DFT results

tetragonal Ti4ON4 (I4/mmm, no. 139), double counting: following, bands: r2scan, kelvin: 600, wavelength: 633
functional: r²SCAN+DMFT at 600 K with no U on the anions
paramagnet's gap in DMFT's optics: 0.0 eV
reflectance at 633 nm by DMFT: 18 %
absorption coefficient at 633 nm by DMFT: 16.8 per μm
weight of the conductivity under 0.5 eV by DMFT, as a share of the bands': 91 %
solar absorptance of a metal's flat surface by DMFT: 56 %
daylight transmittance of a 10 nm film by DMFT: 72 %

Sc4NbN5 (I4/m), double counting: following, bands: r2scan, kelvin: 600, wavelength: 633
functional: r²SCAN+DMFT at 600 K with no U on the anions
paramagnet's gap in DMFT's optics: 0.0 eV
reflectance at 633 nm by DMFT: 29 %
absorption coefficient at 633 nm by DMFT: 27.7 per μm
weight of the conductivity under 0.5 eV by DMFT, as a share of the bands': 97 %
solar absorptance of a metal's flat surface by DMFT: 51 %
daylight transmittance of a 10 nm film by DMFT: 72 %

GeRu3O8 (Pmmm), double counting: following, bands: r2scan, kelvin: 600, wavelength: 633
functional: r²SCAN+DMFT at 600 K with no U on the anions
remark: as a metal, which may be false
paramagnet's gap in DMFT's optics: 0.0 eV
reflectance at 633 nm by DMFT: 17 %
absorption coefficient at 633 nm by DMFT: 17.1 per μm
weight of the conductivity under 0.5 eV by DMFT, as a share of the bands': 91 %
solar absorptance of a metal's flat surface by DMFT: 59 %
daylight transmittance of a metal's 10 nm film by DMFT: 71 %

trigonal HfTi2N3 (hafnium titanium nitride) (P-3m1, no. 164), double counting: following, bands: r2scan, kelvin: 600, wavelength: 633
functional: r²SCAN+DMFT at 600 K with no U on the anions
paramagnet's gap in DMFT's optics: 0.0 eV
reflectance at 633 nm by DMFT: 83 %
absorption coefficient at 633 nm by DMFT: 62.2 per μm
weight of the conductivity under 0.5 eV by DMFT, as a share of the bands': 98 %
solar absorptance of a metal's flat surface by DMFT: 24 %
daylight transmittance of a 10 nm film by DMFT: 66 %